According to PET-MAD-S 1.6 (machine-learned potential), orthorhombic IrNb2V in Ama2 has a transverse speed of sound in a polycrystal of 2.762 km/s and an elastic Debye temperature of 365.0 K.

At the DD-PBE0 level, orthorhombic AlAs4In4P in Imm2 (under an applied pressure of 4.5 GPa) shows a calculated smallest direct gap of 1.058 eV.

According to r2SCAN, Rb2Pd3Se4 in Fmmm has a hole mass (harmonic mean over directions) of 1.605 m_e.

At the AM05 level, tetragonal BeMgS4Zn2 in P-42m (under biaxial strain of -1.5% in the (100) plane) shows a volume of 18.4 Å³/atom.

At the PET-MAD-S 1.6+D3(BJ) (machine-learned potential) level, orthorhombic Al4As4InSb in Imm2 shows a formation energy of -0.45 eV/atom.

At the PBEsol level, tetragonal Pt2ScZn in I4/mmm (uniaxially strained by -2.25% along [100]) shows a volume of 15.3 Å³/atom.

According to r2SCAN, orthorhombic Mo4NbW in Cmmm has a density of states within about 0.2 eV of the Fermi level of 0.471 states/eV per atom, a Drude plasma energy (mean over directions) of 7.208 eV and a resistivity times mean free path, ρλ (mean over directions) of 8.376 10⁻¹⁶ Ω m².

At the PBEsol level, tetragonal PtTa2 in I4/mcm shows a bulk modulus of 253 GPa.